## LaCo2As2 in I4/mmm, (101)-oriented surface, film thickness 11.2 Å
WC results
N(E) within ~0.2 eV of EF: 0.631 states/eV per atom
spin polarization around the Fermi energy: 6.66 %
maximum site-projected spin moment: 0.769 Bohr magnetons